Calculations on an ultrathin sheet of SnSb2Te4 (R-3m, rhombohedral) (1-layer) with HSE06 yield a theoretical minimum direct band gap of 1.003 eV. Calculations on a (11-20)-oriented ordered Sn0.25Si0.75 surface (P3m1, trigonal) (4.0-Å-thick slab passivated with hydrogen) with PBEsol yield a theoretical minimum direct band gap of 2.950 eV. Calculations on a (10-10)-oriented 2H-AlP surface (thickness t = 6.7 Å) with optB88-vdW yield a theoretical minimum direct band gap of 2.213 eV. As measured, bulk AlP (cubic, F-43m) has a smallest direct gap of 3.6 eV (4.2 K, at Γ point). Calculations on a (10-10) thin film of ZnS (zinc sulfide) (approximately 13 Å thick, with O on the outermost S sites) with HSE06@PBE yield a theoretical minimum direct band gap of 2.723 eV.